clausthalite (lead selenide), interstitial Si (Si<sub>i</sub>) | DFT-HSE06 | nearest-neighbor Si-Se distance (charge state +4) 2.29 Å | nearest-neighbor Si-Se distance (charge state +2) 2.30 Å